When an O atom (bonded to 2 Ga and 1 Zn at 1.82 to 2.00 Å) in low-density non-crystalline InGaZnO4 (mass density 4.75 g/cm³) (pristine structure from quench run 7) is calculated with HSE06 on r²SCAN geometries (remark: such values missed their lab check; a learned potential made the glass; the sign means little, as η is near 1), the quadrupole coupling C_Q of ¹⁷O is -4.59 MHz.